## ferroelectric orthorhombic hafnium dioxide, tantalum incorporated on the hafnium sublattice (Ta_Hf), total magnetization (μB): 0 for q = -3, 1 for q = -4
HSE06 hybrid DFT results
mass-weighted displacement ΔQ between the charge states (-3/-4): 7.82 amu^½ Å
largest displacement of an atom between the charge states (-3/-4): 0.44 Å

## elemental silicon, pair made of a substitutional selenium dopant and a substitutional selenium dopant (Se_Si–Se_Si), total magnetization (μB): 0 for q = +2, 1 for q = +1
r2SCAN meta-GGA results
mass-weighted displacement ΔQ between the charge states (+2/+1): 0.59 amu^½ Å
largest displacement of an atom between the charge states (+2/+1): 0.03 Å

## β-trisilicon tetranitride, phosphorus incorporated on the nitrogen sublattice (P_N), N site, CN = 3 (Si), d_avg = 1.73 Å, M = 0 μB (q = +2), 1 μB (q = +1)
DD-r2SCAN results
remark: one charge is never the lowest (negative U)
mass-weighted displacement ΔQ between the charge states (+2/+1): 3.85 amu^½ Å
largest displacement of an atom between the charge states (+2/+1): 0.58 Å

## 4H-carborundum (P63mc, No. 186), vacant carbon site (Va_C), at the k site of C, total magnetic moment 1 μ_B for q = -1 and 0 μ_B for q = -2
DD-r2SCAN results
remark: one charge is never the lowest (negative U); this level is far from its measurements
mass-weighted displacement ΔQ between the charge states (-1/-2): 2.44 amu^½ Å
largest displacement of an atom between the charge states (-1/-2): 0.36 Å

## gallium mononitride, pair made of indium incorporated on the gallium sublattice and a vacant nitrogen site (In_Ga–Va_N), total magnetization (μB): 0 for q = +3, 1 for q = +2
HSE06 hybrid DFT results
mass-weighted displacement ΔQ between the charge states (+3/+2): 4.58 amu^½ Å
largest displacement of an atom between the charge states (+3/+2): 0.34 Å